DFT-PBE run on Ta2PAsS6 (Cm) finished: electronic DOS in a window of about ±0.2 eV centered on the Fermi energy = 0.498 states/eV per atom
RPBE run on Sr2TiVTe6 (P-3m1) finished: electronic DOS in a window of about ±0.2 eV centered on the Fermi energy = 0.805 states/eV per atom, spin polarisation of the electronic states near the Fermi level = 39.82 %, max. atomic spin moment m_s = 1.273 Bohr magnetons
DFT-PBEsol run on NbSeTe, sheet finished: electronic DOS in a window of about ±0.2 eV centered on the Fermi energy = 0.903 states/eV per atom
DFT-PBEsol run on ordered Hf0.25Ti0.75N (R-3m) finished: electronic DOS in a window of about ±0.2 eV centered on the Fermi energy = 0.389 states/eV per atom
DFT-PBE run on TaNbVC2 (R3m), +0.75% uniaxial strain along [0001] finished: electronic DOS in a window of about ±0.2 eV centered on the Fermi energy = 0.407 states/eV per atom, E(ε) − E(0) = 0.804 meV atom⁻¹, σ (uniaxial, tension positive) = 2.712 GPa
DFT-r2SCAN run on alpha-TiO (C2/m) (remark: doubtful) finished: electronic DOS in a window of about ±0.2 eV centered on the Fermi energy = 0.249 states/eV per atom
DFT-PBEsol run on Ni2SeTe, sheet, +2.4% uniaxial strain along a shortest lattice vector, other dimensions held finished: electronic DOS in a window of about ±0.2 eV centered on the Fermi energy = 0.891 states/eV per atom, E(ε) − E(0) = 2.348 meV atom⁻¹, uniaxial stress as force per unit width (positive for tension) = 1.224 N/m
DFT-PBE run on 1T-RhTe2 (P-3m1) finished: electronic DOS in a window of about ±0.2 eV centered on the Fermi energy = 0.566 states/eV per atom, mean Fermi velocity ⟨v_F⟩ = 5.911 10⁵ m/s
DFT-PBE run on Fe3PtNi2 (C2/m), +3% (001) biaxial strain, out-of-plane dimension fixed finished: electronic DOS in a window of about ±0.2 eV centered on the Fermi energy = 0.672 states/eV per atom, spin polarisation of the electronic states near the Fermi level = -52.12 %, max. atomic spin moment m_s = 2.832 Bohr magnetons, E(ε) − E(0) = 26.72 meV atom⁻¹, average in-plane stress (σ_xx + σ_yy)/2 (tensile > 0) = 10.92 GPa
RPBE run on Ti2W5 (Fmmm) finished: electronic DOS in a window of about ±0.2 eV centered on the Fermi energy = 0.829 states/eV per atom
LDA+SOC run on B2 RuAl (Pm-3m) finished: electronic DOS in a window of about ±0.2 eV centered on the Fermi energy = 0.777 states/eV per atom, mean Fermi velocity ⟨v_F⟩ = 5.572 10⁵ m/s
DFT-PBEsol run on AuCu4Al5 (Cm) finished: electronic DOS in a window of about ±0.2 eV centered on the Fermi energy = 0.222 states/eV per atom
DFT (LDA) run on Mg2Bi (P6/mmm) finished: electronic DOS in a window of about ±0.2 eV centered on the Fermi energy = 0.484 states/eV per atom, mean Fermi velocity ⟨v_F⟩ = 9.603 10⁵ m/s
DFT-PBEsol run on Fe3CoNi (R3m) (remark: doubtful) finished: electronic DOS in a window of about ±0.2 eV centered on the Fermi energy = 1.441 states/eV per atom, spin polarisation of the electronic states near the Fermi level = 2.79 %
PW91 run on Ti4C3 (R3m), +2% uniaxial strain along [0001] finished: electronic DOS in a window of about ±0.2 eV centered on the Fermi energy = 0.399 states/eV per atom
DFT-r2SCAN run on Ru3Cu3Al2 (R-3m) finished: electronic DOS in a window of about ±0.2 eV centered on the Fermi energy = 0.666 states/eV per atom
DFT-r2SCAN run on Fe3Co3Mn2 (Pmmm), constrained to the Fe3Co3Pt2 lattice finished: electronic DOS in a window of about ±0.2 eV centered on the Fermi energy = 0.735 states/eV per atom, spin polarisation of the electronic states near the Fermi level = -59.46 %, max. atomic spin moment m_s = 3.514 Bohr magnetons
LAK run on B2 ScAg (Pm-3m) finished: electronic DOS in a window of about ±0.2 eV centered on the Fermi energy = 0.731 states/eV per atom, mean Fermi velocity ⟨v_F⟩ = 5.363 10⁵ m/s
DFT-PBEsol run on NiO (P42/mmc), on the lattice of PdO finished: electronic DOS in a window of about ±0.2 eV centered on the Fermi energy = 0.716 states/eV per atom, mean Fermi velocity ⟨v_F⟩ = 1.848 10⁵ m/s, spin polarisation of the electronic states near the Fermi level = -13.66 %, max. atomic spin moment m_s = 0.243 Bohr magnetons [experimental value: unstrained NiO (Fm-3m): ordered moment = 2 μB (for Ni, bulk)]
DFT-PBE run on GeGa2Te4 (I-4m2) finished: electronic DOS in a window of about ±0.2 eV centered on the Fermi energy = 0.571 states/eV per atom
DFT (LDA) run on NaCd2 (Fd-3m) (remark: doubtful) finished: electronic DOS in a window of about ±0.2 eV centered on the Fermi energy = 0.352 states/eV per atom
GFN1-xTB (tight binding) run on Si5C4Ge (R3m), at 2.5 GPa finished: electronic DOS in a window of about ±0.2 eV centered on the Fermi energy = 0.165 states/eV per atom
LAK run on AlSnTe2 (P4/mmm), constrained to the InSnTe2 lattice finished: electronic DOS in a window of about ±0.2 eV centered on the Fermi energy = 0.411 states/eV per atom, mean Fermi velocity ⟨v_F⟩ = 5.914 10⁵ m/s
DFT-PBE run on ordered Hf0.2Zr0.8N (I4/m), -1.5% strain applied along the [001] axis finished: electronic DOS in a window of about ±0.2 eV centered on the Fermi energy = 0.311 states/eV per atom
DFT-PBEsol run on B2 PdLi, +2% (001) biaxial strain, out-of-plane dimension fixed finished: electronic DOS in a window of about ±0.2 eV centered on the Fermi energy = 0.351 states/eV per atom, mean Fermi velocity ⟨v_F⟩ = 7.346 10⁵ m/s, E(ε) − E(0) = 4.829 meV atom⁻¹, average in-plane stress (σ_xx + σ_yy)/2 (tensile > 0) = 3.211 GPa
AM05 run on Mn3Fe3GaBi (P-6m2) finished: electronic DOS in a window of about ±0.2 eV centered on the Fermi energy = 0.931 states/eV per atom, spin polarisation of the electronic states near the Fermi level = 11.37 %, max. atomic spin moment m_s = 2.190 Bohr magnetons
DFT-PBE run on CaAl2 (I4/mmm) finished: electronic DOS in a window of about ±0.2 eV centered on the Fermi energy = 0.456 states/eV per atom
RPBE run on rhombohedral LaNiO3 finished: electronic DOS in a window of about ±0.2 eV centered on the Fermi energy = 0.327 states/eV per atom, spin polarisation of the electronic states near the Fermi level = -28.19 %, max. atomic spin moment m_s = 0.468 Bohr magnetons
DFT-PBE run on C15 Laves phase TaV2 finished: electronic DOS in a window of about ±0.2 eV centered on the Fermi energy = 1.348 states/eV per atom
GFN1-xTB (tight binding) run on NbMoS3 (P21/m), [001], [010] shear strain component = +2.25% finished: electronic DOS in a window of about ±0.2 eV centered on the Fermi energy = 0.408 states/eV per atom, E(ε) − E(0) = 1.060 meV atom⁻¹, τ_shear = 0.879 GPa
DFT (LDA) run on NaZnO4 (P2/m) finished: electronic DOS in a window of about ±0.2 eV centered on the Fermi energy = 0.703 states/eV per atom
DFT-PBE run on TaMoCo4 (F-43m) finished: electronic DOS in a window of about ±0.2 eV centered on the Fermi energy = 1.776 states/eV per atom, spin polarisation of the electronic states near the Fermi level = -9.11 %, max. atomic spin moment m_s = 0.376 Bohr magnetons